First-principles data

DFT (r2SCAN) gives a sodium interstitial defect (Na$_\text{i}$) in cubic ordered Ga$_{0.75}$Al$_{0.25}$P (space group #215) (an ordered alloy) a minimum Na–Ga interatomic distance in charge state +1 of 2.54 Å.